DFT results

Ni8AuSn4Te8 (No. 194), (0001) surface plane by learned potential, on a structure that it relaxed and DFT didn't -> COOH adsorption energy from a machine learning potential (structure relaxed with that potential, not DFT) -0.21 eV, HCOO adsorption energy from a machine learning potential (structure relaxed with that potential, not DFT) -0.20 eV, adsorption energy of COOH relative to that of HCOO from a machine-learned interatomic potential (geometry optimized with the potential, not with DFT) -0.02 eV